{"compound": "BaO4Sm2", "space_group": "Pnma", "method": "DFT (r2SCAN)", "CBM effective mass [m_e]": 0.70}
{"compound": "AsNZr2", "space_group": "P63/mmc", "method": "DFT (r2SCAN)", "nearest-neighbour Zr–N distance [angstrom]": 2.33, "nearest-neighbour Zr–As distance [angstrom]": 2.73}
{"compound": "GaNiTa", "space_group": "F-43m", "method": "r2SCAN shifted to the HSE06 gap", "n∞": 5.08, "ε∞": 25.8, "refractive index n (λ = 589 nm)": 5.70, "optical absorption edge at 1 μm⁻¹ (direct transitions only) [eV]": 0.49, "theoretical offset of the absorption onset above the band gap [eV]": 0.03, "optical absorption edge at 10 μm⁻¹ (direct transitions only) [eV]": 1.20}
{"compound": "Ge5AsTe4", "space_group": "I4/mmm", "method": "r2SCAN+rVV10", "color coordinate L*": 91, "a*": 2, "b* coordinate in CIELAB colour space": -1, "C*ab": 2}